Tl2CdSnS4 in I-42m was studied in r2SCAN, where its r2SCAN gap without the coupling equals 1.21 eV. Within r2SCAN, Ba6Lu2Mo3O18 in R-3m is found to have an electron density of states mass of 6.8 m_e, an effective density of conduction states at 300 K of 4.5e+20 per cm³, a distance to the next conduction band of 0.08 eV, a hole mass of 3.1 m_e, a hole density of states mass of 4.9 m_e and an effective density of valence states at 300 K of 2.7e+20 per cm³. Within r2SCAN, Fe2PtO in C2 is found to have a nearest neighbours (Fe–O) of 1.93 Å and a nearest neighbours (Fe–Pt) of 2.50 Å. Within r2SCAN, HfZrPdZn in P4mm is found to have a states at the Fermi level per eV per atom of its element (Hf 5d) of 0.86, a states at the Fermi level per eV per atom of its element (Zr 4d) of 1.10, a states at the Fermi level per eV per atom of its element (Pd 4d) of 0.27 and a states at the Fermi level per eV per atom of its element (Zn 3d) of 0.012. ThCd3 in P63/mmc was studied in r2SCAN, where its plasma frequency equals 3.53 eV, its rms Fermi velocity equals 5.16 ×10⁵ m/s, its resistivity times mean free path equals 21.6 ×10⁻¹⁶ Ω m², its lowest plasma frequency equals 3.48 eV, its highest plasma frequency equals 3.55 eV and its resistivity times mean free path along best axis equals 21.5 ×10⁻¹⁶ Ω m². Within r2SCAN+U+rVV10, RbTl2TiI6 in P1 is found to have a volume of 43.5 Å³ per atom. Within r2SCAN, IrGa2Al in Cmcm (remark: metallic, and in good metals electrons carry most of the heat) is found to have a bulk over shear modulus of 4.53, a longitudinal sound speed of 4.24 km/s, a transverse sound speed of 1.75 km/s, a mean sound speed of 1.98 km/s, a Debye temperature of 235 K and a minimum lattice thermal conductivity of 0.68 W/(m K). Co₃FeZr₂ in R3̄m was studied in r2SCAN, where its colour CIELAB (L*) equals 81, its colour CIELAB (a*) equals -2, its colour CIELAB (b*) equals 2 and its colour CIELAB (C*) equals 2.